Simulation summary

1. Hf0.5Zr0.5O2 in the tetragonal P42/nmc structure with Y replacing 12.5% of the cations and F replacing 6.25% of the anions, stress-free, one quasi-random Hf14Zr14Y4O60F4 cell: r²SCAN+rVV10 (remark: the tetragonal cell is distorted, and is tetragonal only on average; the cell is held, and may deform if free) Born effective charge Z* of Y (average) 3.92 e, Born effective charge Z* of Hf (average) 5.22 e, Born effective charge Z* of Zr (average) 5.32 e, Born effective charge Z* of O (average) -2.61 e, Born effective charge Z* of F (average) -1.60 e
2. a-HfO2/1L-WSe2 heterostructure, Se atom (bonded to 1 O at 1.72 Å and 3 W at 2.49 to 2.54 Å; 1.7 Å from the defect's centre; 1.4 Å into the monolayer WSe2 from the interface) at an O dangling bond (backed by one Hf) (charge +1; 0.3 Å into the amorphous HfO2 from the interface) in a stack: HSE06 ΔSCF on HSE06+D3(BJ) geometries (remark: atoms' shifts narrowly missed their lab check; one small model of the interface; includes a wider rearrangement of the stack; atoms move off their sites) Se 3d binding energy shift with respect to the same atom without the defect 2.22 eV
3. cubic metallic rhodium (Rh) (Fm-3m, no. 225), interstitial-interstitial C–H complex, 108-site supercell, 4.67 Å apart, sharing no host neighbours, C beside 6 Rh, H beside 6 Rh: r2SCAN (remark: not checked against measurements) pair binding energy (positive when binding is favorable) -0.014 eV
4. cubic tungsten mononitride (WN) (Pm-3m, no. 221), Cd_{W} defect: RPBE on r²SCAN geometries (remark: not checked against measurements) Cd impurity formation energy, referenced to bulk Cd and bulk W 4.24 eV
5. monolayer MgBr2 sliding on monolayer ZrSe2 from the antiparallel AbC AcB to the antiparallel AbC BaC configuration, sites lettered from the bottom, anions in capitals, strained to a common lattice: r²SCAN+rVV10 (remark: not checked against measurements) activation energy for interlayer sliding from AbC AcB stacking 15.97 meV per unit cell, sliding energy barrier per unit area, starting from AbC AcB stacking 1.276 meV/Å², activation energy for interlayer sliding from AbC BaC stacking 8.18 meV per unit cell, peak interlayer shear stress (AbC AcB start) 270 MPa
6. reaction Cu(CH3C(O)CHC(CH2)O)(P(CH3)3)* → Cu(P(CH3)3)* + CH3C(O)CHC(CH2)O* on Al/Cu-terminated η2-CuAl(001) (axes b < c < a): rev-vdW-DF2 (remark: this method puts whole depositions too far uphill; a bond is so stretched that an adsorbate may be little more than its pieces) reaction energy with each species adsorbed separately -0.34 eV
7. amorphous GaZnO_x (Ga/Zn = 2/1), O atom (of those within 4 Å) whose 1s level changes most at an O vacancy holding one H (charge +1): LAK on r²SCAN geometries (remark: such values missed their lab check; a learned potential made the glass; some sites include a lasting rearrangement of the glass) mean magnitude of the ¹⁷O quadrupolar coupling constant C_Q over 25 sites 4.66 MHz, lowest absolute value of C_Q(¹⁷O) across 25 sites 2.36 MHz, unsigned ¹⁷O QCC (C_Q), max. over 25 sites 6.09 MHz, SD (1σ) of abs(C_Q) for ¹⁷O over 25 sites 1.06 MHz, mean abs(C_Q) of ¹⁷O bonded to 2 Ga and 1 Zn (7 sites) 5.05 MHz, mean abs(C_Q) of ¹⁷O bonded to 2 Ga and 2 Zn (3 sites) 2.66 MHz
8. amorphous Al2O3 with 7.2 OH groups/nm², N atom (in a molecule with no bond to the surface; bonded to 2 C and Si; accepting an H bond from O) of intact adsorbed SiH3(NiPr2), coverage 0.90 per nm²: HSE06 ΔSCF on r²SCAN+rVV10 geometries (remark: not checked against measurements; one small patch, and a learned potential made the glass; the surface is metastable, as it has a lower form) N 1s CLS (reference: N bonded to 2 C and Si in SiH3(NiPr2) gas) 0.04 eV
9. rearranged amorphous Si3N4 with F and NH, one impact of a neutral 5 eV O atom, incident along the normal, on a line that passes 1.77 Å from H 0.7 Å above the top and 1.30 Å from N at the top, slab at 0 K, depths below the host's highest atom, negative above it: r²SCAN molecular dynamics (remark: the total energy wasn't well conserved; one trajectory, not a mean; a learned potential made the glass) E_kin of the projectile at 1.2 fs 5.06 eV, E_kin of the projectile at 9.2 fs 5.15 eV, E_kin of the projectile at 17.2 fs 5.03 eV, E_kin of the projectile at 25.3 fs 4.72 eV, E_kin of the projectile at 33.5 fs 4.83 eV, E_kin of the projectile at 41.9 fs 1.40 eV
10. hydroxylated α-cristobalite SiO2(101) (single silanols, 4.9 OH/nm²), band of the O-H stretch of OH bonded to Si (one mode per cell) at the reacting site before the step O-SiMe3* + BCl3 → O-BCl2* + SiMe3Cl (earlier: SiMe3(NMe2) binds at O-H and loses NMe2 as HNMe2), 1.6 nm² cell: PBEsol (remark: not checked against measurements; rough, from few k-points) per-cell infrared absorption intensity summed over x and y in the surface plane 240 km/mol
11. Mo (Im-3m), Mg-C pair (Mg on Mo's site and interstitial C), 108-site supercell, 1.97 Å apart, sharing 4 host neighbours, C beside 5 Mo: PBEsol on rescaled r²SCAN geometries (remark: not checked against measurements; the interaction reaches far, so further shells and periodic images may matter) pair binding energy (positive when binding is favorable) 0.188 eV
12. gaseous HfCl3(OPh), name: trichloro(phenoxo)hafnium: binary-encounter-Bethe (BEB) theory on G0W0 levels//ωB97X-D3(BJ) (remark: not checked against measurements) electron-impact TICS at 70 eV 28.8 Å², electron-impact TICS at 100 eV 28.0 Å², electron-impact TICS at 200 eV 22.1 Å², electron-impact TICS at 500 eV 12.9 Å², electron-impact TICS at 1000 eV 7.80 Å²
13. aqueous-phase oxidation of the germanium–silicon bond in GeH(OH)2-SiH3 (a model cluster for SiGe) using H2O2 as the oxidant along with HCl, 3 further explicit waters, etchant at 1 mol/L, its parts already together, multistep oxidation: ωB97M-V/SMD//B3LYP-D4 (remark: this method missed its lab check; no saddle was found, so a constrained structure stands in for it) ΔE_elec of the Ge–Si bond-breaking transition state TS2 vs. separated reactants 2.2 kJ mol⁻¹
14. h-BN (P63/mmc), O on N's site next to interstitial H, at the measured lattice, charge +1, Cs symmetry, atom: the defect's H, with 1 B as neighbours: r2SCAN highest local vibrational mode (LVM) frequency with only this atom allowed to move 1603 1/cm, Einstein-oscillator wavenumber ν̃_E for one atom vibrating along its second-stiffest axis in an otherwise rigid lattice 913 1/cm, Einstein-oscillator wavenumber ν̃_E for one atom vibrating along its axis of smallest force constant in an otherwise rigid lattice 792 1/cm
15. bromine transfer from adsorbed MoBr2 to the Si-terminated (10-11) surface of hexagonal MoSi2 to form adsorbed MoBr: harmonic transition-state theory on rev-vdW-DF2 (remark: this method missed its lab check on barriers) log10(k_f/s⁻¹) at 200 °C 9.5, log10(k_f/s⁻¹) at 300 °C 10.0, log10(k_f/s⁻¹) at 400 °C 10.4
16. Al(acac)Cl2* → AlCl2* + acac* (acac = acetylacetonate) over the Al termination of NiAl(100), acac: acetylacetonate: harmonic transition-state theory on RPBE//rev-vdW-DF2 (remark: an adsorbate has partly split; DFT didn't follow the whole path) log10(k_f/s⁻¹) at 200 °C 7.6, log10(k_f/s⁻¹) at 300 °C 8.6, log10(k_f/s⁻¹) at 400 °C 9.4
17. diffusion of the pair of substitutional Ti and a vacancy on Si sites along the (114)[1-10] symmetric tilt grain boundary in C11b WSi2: r2SCAN (remark: not checked against measurements) E_seg relative to the same defect in bulk WSi2 (negative = bound) -2.91 eV
18. ordered Hf0.5Zr0.5O2 (Pc, no. 7), Sc_{Hf}–Sr_{Hf}, polar orthorhombic phase, Hf and Zr in alternate (001) planes, charge -1, atom: O with 1 O at 1.49 Å, 1 Sc at 2.12 Å, 1 Zr at 2.16 Å and 1 Sr at 2.53 Å, 2.1 Å from the defect: r²SCAN ΔSCF (remark: such values missed their lab check) initial-state component of the oxygen 1s XPS chemical shift, referenced to the same crystallographic site in the defect-free host 2.80 eV
19. amorphous GaZnO_x (Ga/Zn = 5/1), defect-free, quenched sample 6: r²SCAN ΔSCF (remark: such values missed their lab check; a learned potential made the glass) Δ[E_B(O 1s) − E_B(Ga 2p)] (mean binding energies, relative to crystalline β-Ga2O3) -0.13 eV, change in the mean O 1s − Zn 2p binding energy difference relative to crystalline ZnO 0.13 eV
20. amorphous In-Ga oxide (In:Ga = 3:1), In atom (bonded to 5 O; 3.89 Å from the defect) at interstitial H (charge -1; as a hydroxyl; nearest metals Ga at 2.3 Å, In at 2.4 Å, Ga at 2.6 Å, In at 2.6 Å and In at 3.4 Å): r2SCAN (remark: such values missed their lab check, which had only other elements; a learned potential made the glass; it may ionize in a larger cell; metals trap two of the electrons, and in HSE06 such forms are almost never as stable as charge +1) indium-115 quadrupolar coupling C_Q -111 MHz, asymmetry parameter η of the electric field gradient tensor 0.18
21. amorphous-phase MgAl2O4, one Kr atom: transition-state theory on r²SCAN+rVV10 (remark: not checked against measurements; a learned potential made the glass; uncertain by an order of magnitude or more; a real film may be far more permeable; in some cells a lower path may be missing, or the top is approximate, as no saddle converged) 5-cell median of log₁₀ permeability at 25 °C in the dilute limit, with permeability in mol·m/(m²·s·Pa) -110.7, 5-cell median of log₁₀ permeability at 200 °C in the dilute limit, with permeability in mol·m/(m²·s·Pa) -75.2, 5-cell median of log₁₀ permeability at 400 °C in the dilute limit, with permeability in mol·m/(m²·s·Pa) -57.1
22. unsupported (101) nanosheet comprising 8 cationic layers of orthorhombic Pca21-ZrO2, polar axis c, at +1.5% biaxial strain, with 1 × (OH⁻ added on the positive face and H⁺ added on the negative face) per 38 Å² cell: LDA on r²SCAN+rVV10 geometries (remark: not checked against measurements; the bare film is only metastable) H2O adsorption energy per pair of charges placed on the faces, relative to the clean slab (negative if exothermic) -2.962 eV
23. hydroxylated monoclinic HfO2(-111), with 2.3 terminal OH and 2.3 bridging OH per nm², Cl atom (bonded to S, and to Hf of the surface) of intact adsorbed SOCl2, coverage 0.76 per nm²: PBEsol ΔSCF on r²SCAN+rVV10 geometries (remark: its lab check passed, but had no case like this; partly dissociated, with a bond stretched by over 18%; at best metastable, as a reacted form is lower) BE(Cl 2p3/2) relative to E_vac of the surface prior to adsorption (single-line experimental calibration) 203.42 eV
24. ZB indium(III) arsenide, Sn_{As} defect, charge +1, 2 unpaired electrons: HSE06 (remark: rough, as its electronic state depends on the k-points) on-site force constant of Sn along the softest direction 5.3 eV/Å², intermediate principal value of the onsite force-constant tensor Φ_ii of the tin atom 5.3 eV/Å², largest eigenvalue of the on-site force-constant matrix of Sn 9.4 eV/Å²
25. an extra Ga atom in amorphous TaB2, relaxed from the largest voids, mean over sites: RPBE on r²SCAN geometries (remark: the same calculation in r2SCAN missed its lab check; a learned potential made the glass; other atoms move most in some hops; single hops understate the barrier to diffusion) lowest single-hop migration barrier 2.28 eV
26. oxygen vacancy in amorphous In–Zn–O (In:Zn = 5:1), 174-atom sample no. 2: HISS (remark: a learned potential made the glass; not checked against measurements) migration energy for long-range transport measured from the global-minimum site, charge state +2 1.20 eV
27. second intermediate in the aqueous cleavage of the Si-P bond of SiF3-PH2 (a cluster model of phosphorus-doped silicon) by HF2⁻, 3 further explicit waters, etchant at 1 mol/L, associative path; at this point: adduct: B3LYP-D4/C-PCM Si–P distance to the leaving group 2.378 Å
28. hexagonal niobium disilicide (NbSi2) (P6_222, no. 180), C40 structure, in shear on (0001) along [01-10], other stresses relaxed: RPBE (remark: not checked against measurements) γ_eng at τ_peak 20.1 %
29. amorphous In-Zn oxide (In:Zn = 1:2), O atom (bonded to 3 In and 1 Zn; 3.10 Å from the defect) at an O vacancy holding one H (charge -1; as H on metal; the missing O was bonded to 4 Zn; nearest metals Zn at 1.8 Å, Zn at 1.8 Å, Zn at 2.0 Å, Zn at 2.1 Å and Zn at 2.9 Å): r2SCAN (remark: such values missed their lab check; a learned potential made the glass; it may ionize in a larger cell; metals trap two of the electrons, and in HSE06 such forms are almost never as stable as charge +1) ¹⁷O quadrupolar coupling constant C_Q 1.65 MHz, asymmetry parameter η of the electric field gradient tensor 0.73
30. zincblende gallium(III) arsenide, N_{i} defect, in its lowest form at each charge: HSE06 trace of the relaxation volume tensor for q = -1, E_F at the VBM 10.6 Å^3, charge-state -1 relaxation volume, Fermi level pinned to the conduction band edge -8.3 Å^3, (dE_f/dε_∥)_min over orientations, (001) biaxial strain, tension positive, q = -1, E_F = E_VBM -113 meV/%, largest (most positive) strain derivative of the formation energy among defect orientations, (001) biaxial tension, charge state -1, Fermi level at the valence band maximum 63 meV/%, dE_f/dε for uniaxial stress ∥ [110] (ε > 0 in tension, q = -1, E_F = E_VBM, min. over orientations) -66 meV/%, maximum strain derivative of the defect formation energy over orientations, uniaxial tension along [110], charge state -1, Fermi level at the VBM 57 meV/%
31. gas-phase conversion of WCl3F2 to WCl2F3 via protonolysis by HF with release of HCl: ωB97M-V//ωB97X-D3(BJ) (remark: this method missed its lab check on transition metals' reaction enthalpies; strong spin-orbit coupling is left out) Δ_rH(298 K) -10.6 kJ mol⁻¹, reaction Gibbs energy Δ_rG at 100 °C and 1 bar -14.4 kJ mol⁻¹, reaction Gibbs energy Δ_rG at 200 °C and 1 bar -15.5 kJ mol⁻¹, reaction Gibbs energy Δ_rG at 300 °C and 1 bar -16.6 kJ mol⁻¹, reaction Gibbs energy Δ_rG at 400 °C and 1 bar -17.8 kJ mol⁻¹
32. cubic zirconium mononitride (ZrN) (Fm-3m, no. 225), freestanding nanowire (growth direction [100], diameter 1.03 nm), 32 atoms per repeat, as Zr16N16: PBEsol + non-self-consistent spin-orbit coupling on rescaled r²SCAN geometries density of states at the Fermi level 0.581 states/(eV atom)